[r2SCAN+rVV10] rock-salt ThGe(100)/A15 Nb₃Te(100) stack: work of separation = 2.46 J m⁻², minimum interfacial distance = 2.48 Å, contact potential across the interface = 0.05 eV
[r2SCAN+rVV10] Ni(111) coating on ZrSi(210) (remark: this method failed its lab check): work of separation = 3.84 J m⁻², W_adh (upper limit 2 × metal surface energy) = 3.84 J m⁻², Young–Dupré contact angle = 56 °
[r2SCAN+rVV10] Ni(001) on BN(110) (zinc blende structure) (remark: this method failed its lab check): work of separation = 2.29 J m⁻², W_adh (upper limit 2 × metal surface energy) = 2.29 J m⁻², Young–Dupré contact angle = 102 °; vs measured: Ni on BN (cubic): work of adhesion = 0.465 J/m² (polycrystal, liquid metal, high pressure high temperature contact, from solidified droplets, wetting angle)
[r2SCAN+rVV10] tetragonal InGaP₂(100) [zincblende (110)]/hexagonal CaIn₂P₂(10-10) stack: work of separation = 0.82 J m⁻², minimum interfacial distance = 2.53 Å, interface dipole potential step ΔV = 0.81 eV
[r2SCAN+rVV10] rhombohedral Ni₃C(10-14)/cubic K₂SiF₆(110) stack (remark: this method failed a lab check: work of separation): work of separation = 0.40 J m⁻²
[r2SCAN+rVV10] Ta(110) on LiYF4(101) (scheelite structure) (remark: this method failed a lab check: a work of adhesion's change between two substrates): work of separation = 0.67 J m⁻², W_adh (upper limit 2 × metal surface energy) = 0.67 J m⁻², Young–Dupré contact angle = 140 °
[r2SCAN+rVV10] cubic GeTe(100)/hexagonal InGaO₃(11-20) stack: work of separation = 1.05 J m⁻², minimum interfacial distance = 1.97 Å, interface dipole potential step ΔV = 0.37 eV
[r2SCAN+rVV10] Mn5Si3-type Ti₅Si₃(10-10)/tetragonal Ba₄Sb₂O(001) stack (remark: this method failed a lab check: work of separation): work of separation = 1.35 J m⁻²